Calculated properties

crystal; space group; case; method; remark; result
AuV2Te6; C2/m; 197Au Mössbauer spectrum; r2SCAN+rVV10; -; "quadrupole splitting (Au) -3.61 mm/s; field gradient Vzz (Au) -34.0 ×10²¹ V/m²; field gradient's asymmetry (Au) 0.06"
CaAuZnAl2; No. 44; -; r²SCAN; -; "field gradient Vzz (Au) -10.5 ×10²¹ V/m²; field gradient's asymmetry (Au) 0.57"
tetragonal Bi2O2Se(112)/monoclinic Ba3P14(011) interface; -; -; r2SCAN+rVV10 with HSE06 band edges; this method missed its lab check; conduction offset (film less substrate) -1.45 eV
epsilon-Ag2V4O11; -; Cl replacing O, chemical potentials from equilibrium with the compound's decomposition products, position 4i, (x, y, z) = (0.18, 0, 0.02); r2SCAN with HSE06 band edges; further charges may be stable; formation energy with Fermi level in mid gap 0.65 eV
Ag2CdSiTe3Se; Cm; -; r2SCAN+rVV10; -; "rms displacement at 298 K (Ag, a) 0.201 Å; rms displacement at 298 K (Ag, b) 0.201 Å; rms displacement at 298 K (Ag, c) 0.201 Å; rms displacement at 298 K (Cd, a) 0.161 Å; rms displacement at 298 K (Cd, b) 0.152 Å; rms displacement at 298 K (Cd, c) 0.171 Å"
Rb2K2F5; Cmce; -; r²SCAN; -; "spin wave stiffness 126 meV Å²; exchange stiffness 0.29 pJ/m"
a-LaAlO3; -; Se replacing Al, site-averaged; HSE06; "this method failed its lab check; a learned potential made the glass; the carrier often lies away from the defect"; "transition level above valence band (+3/+2) 1.56 eV; transition level below conduction band (+3/+2) 3.71 eV; transition level above valence band (+2/+1) 0.73 eV; transition level below conduction band (+2/+1) 4.54 eV; transition level above valence band (+3/+1) 1.14 eV; transition level below conduction band (+3/+1) 4.13 eV"
TaWIr2; Pmma; -; r²SCAN; -; "field gradient Vzz (Ta) -0.83 ×10²¹ V/m²; field gradient's asymmetry (Ta) 0.90; quadrupole coupling size (Ta) 63.6 MHz; highest NQR line (Ta) 12.4 MHz; field gradient's asymmetry (W) 0.50"